First-principles data

Ca4ZnO5 (space group No. 79), temperature: 1500, phases: crystal by r²SCAN => volume of the crystal at 1500 K from ab initio molecular dynamics 14.05 Å³ per atom